DFT (r2SCAN) run on orthorhombic La₃Rh₄P₄ [#71] finished: mean imaginary relative permittivity ε″ due to interband transitions in the 800–2500 nm range = 21.9, spectrally averaged (700–1350 nm) volume-normalised absorption of a small nanosphere in water = 5.3 μm² per μm³, spectrally averaged (400–700 nm) volume-normalised absorption of a small nanosphere in water = 12.2 μm² per μm³
DFT (r2SCAN) run on monoclinic La₂O₂(O₂) [#12], temperature: 300, grain: 20 finished: largest principal value of the r2SCAN BTE lattice thermal conductivity tensor at room temperature = 9.75 W/(m K), directionally averaged lattice thermal conductivity κ_l at room temperature for a monoisotopic composition (Peierls–Boltzmann equation, r2SCAN) = 8.57 W/(m K), 4-phonon to total scattering rate ratio for heat-carrying modes (phonon BTE, r2SCAN, 300 K) = 5.0 %, Λ at κ_cum/κ_L = 0.5 (r2SCAN phonon BTE, 300 K) = 29.3 nm, r2SCAN phonon thermal conductivity in the a direction at room temperature from Boltzmann transport theory = 9.45 W/(m K), r2SCAN lattice thermal conductivity κ_L in the b direction at room temperature from the phonon Boltzmann equation = 9.37 W/(m K)